Simulation summary

Calculations on ordered Hf0.75Ti0.25C (110) (P4/mmm, tetragonal) (9.1 Å thick film) with PBEsol yield an E_vac − EF of 4.12 eV.
With r2SCAN, we obtain for the (10-10) surface of hcp Co (P63/mmc) (12.8 Å film) an E_vac − EF of 4.76 eV. Measurements on Co (hcp, P63/mmc) find a work function of 5 eV.
Calculations on GePb2 (100) (I-4m2, tetragonal) (4.7 Å thick film) with PW91 yield an E_vac − EF of 3.75 eV.
Calculations on the (010) surface of Ni2GeSi (Pmn21) (5.4 Å film) with PBE yield an E_vac − EF of 4.71 eV.
Calculations on the (11-20) surface of TaNbC2 (P-6m2) (3.7 Å film) with PBE yield an E_vac − EF of 3.97 eV.
With optB88-vdW, we obtain for the (010) surface of orthorhombic PtSi (Pnma) (5.4 Å film) an E_vac − EF of 5.04 eV. In the lab, PtSi (Pnma) shows a work function of 4.97 eV.
With PBEsol, we obtain for CuAl (11-20) (R-3m, rhombohedral) (5.5 Å thick film) an E_vac − EF of 4.08 eV.
Calculations on the (010) surface of PbCrO4 (Cmmm) (6.7 Å film) with PBEsol yield an E_vac − EF of 5.94 eV.
With BLYP, we obtain for Cu3Sn (0001) (P6_3/mmc, hexagonal) (6.4 Å thick film) an E_vac − EF of 4.02 eV.
With PW91, we obtain for FeB-type HfSi (001) (15.6 Å thick film) an E_vac − EF of 4.07 eV.
With revPBE, we obtain for Na3As-type Na3Sb (10-10) (9.2 Å thick film) an E_vac − EF of 3.02 eV.
With PBE, we obtain for NiAs-type CrTe (11-20) (4.0 Å thick film) an E_vac − EF of 4.18 eV.
With PBE, we obtain for neutral V(Cl) (next to 3 Cd) in a sheet of Cd2HgCl6 (27 atoms per supercell) (remark: doubtful) an E_vac − EF of 5.11 eV.
Calculations on a sheet of HfTiS2Se2 (Pm) (3 layers) with LDA yield an E_vac − EF of 5.70 eV.
With PBEsol, we obtain for a (100) film of SnGeSiN4 (about 14 Å thick (on the ordered crystal's own axes), with Zr for the outermost Sn) an E_vac − EF of 4.06 eV.
With PBE+D3(BJ), we obtain for a (001) film of Cu (about 11 Å thick) an E_vac − EF of 4.53 eV.
Calculations on the (110) surface of RhPt (P4/mmm) (3.8 Å film) with PBE yield an E_vac − EF of 5.58 eV.
Calculations on Hg2In (100) (I4/mmm, tetragonal) (7.3 Å thick film) with PBEsol yield an E_vac − EF of 4.15 eV.
With RPBE, we obtain for a slab cut parallel to the (100) plane of TaAs (with a thickness of about 9 Å) an E_vac − EF of 4.36 eV.
Calculations on ordered Ta0.25Nb0.75N (100) (Imm2, orthorhombic) (5.9 Å thick film) with PBE yield an E_vac − EF of 3.49 eV.
Calculations on EuGe2-type CaSi2 (11-20) (7.7 Å thick film) with PBE yield an E_vac − EF of 4.07 eV.
With PBE+D3(BJ), we obtain for a slab cut parallel to the (110) plane of TlAs (about 9 Å thick, with bismuth in place of the outermost arsenic) an E_vac − EF of 3.95 eV.
Calculations on the (001) surface of FeGa3 (P42/mnm) (16.2 Å film) with LDA yield an E_vac − EF of 4.68 eV.
Calculations on Bi(Nb) in a sheet of NbSSe (dopant: Bi, 25%) with PBEsol (remark: doubtful) yield an E_vac − EF of 5.68 eV.
Calculations on a slab cut parallel to the (010) plane of Ta2O5 (about 13 Å thick, with sulfur in place of the outermost oxygen) with WC yield an E_vac − EF of 4.33 eV.
With PBE, we obtain for NaTl-type LiZn (111) (14.2 Å thick film) an E_vac − EF of 2.93 eV.
With PBEsol, we obtain for an isolated sheet of TaW2S6 an E_vac − EF of 5.79 eV.
With r2SCAN, we obtain for D022-TiGa3 (100) (3.8 Å thick film) an E_vac − EF of 4.19 eV.
Calculations on MnP-type NiGe (010) (5.2 Å thick film) with PBEsol yield an E_vac − EF of 4.55 eV.
With r2SCAN, we obtain for Ag (0001) (R-3m, rhombohedral) (7.1 Å thick film) (remark: doubtful) an E_vac − EF of 4.48 eV. Experimentally, Ag (Fm-3m) has a work function of 4.52 eV.
With LDA, we obtain for an isolated sheet of CuSe (Pmmn, orthorhombic) (2-layer slab) an E_vac − EF of 4.97 eV.
Calculations on MgZrRuGa (110) (F-43m, cubic) (4.5 Å thick film) with PBE yield an E_vac − EF of 3.59 eV.